- PbSi4CGe4 in R3m: DFT (r2SCAN) DOS within ~0.2 eV of EF 0.220 states/eV per atom
- PtIrGeSi in Pm, biaxially strained by +1.5% in the (001) plane: BLYP DOS within ~0.2 eV of EF 0.178 states/eV per atom
- fcc Au: DFT-PBE DOS within ~0.2 eV of EF 0.292 states/eV per atom, mean Fermi speed 13.27 10⁵ m/s, arithmetic mean of the Voigt and Reuss shear moduli 18.48 GPa, Young's modulus E in the Hill approximation 53.11 GPa, single-crystal elastic constant C11 155.1 GPa, single-crystal elastic constant C12 133.4 GPa [experiment: shear modulus 27.6 GPa (polycrystal, wire, torsional vibration), Young's modulus 77 GPa (298 K, commercial purity), C11 192.44 GPa (single crystal, 296.5 K), C12 163.8 GPa (fcc, single crystal, 298 K)]
- InNi2Sb in P2_1: DFT (r2SCAN) (remark: doubtful) DOS within ~0.2 eV of EF 0.410 states/eV per atom